DFT results

compound; space group; theory; net magnetization [μB per atom]
Zr₂TiSi; I-4; DFT-PBE; 0.00